DFT results

Q: What does HISS+SOC give for La2Au2AlInGa4 (Pmm2)?
A: The average volume per atom is 21.1 Å³/atom.

Task: estimate the r²SCAN+rVV10 result for MoCr4Zn (F-43m, no. 216).
Answer: mean density of states in a window of roughly ±0.2 eV centred on E_F 0.392 states/eV per atom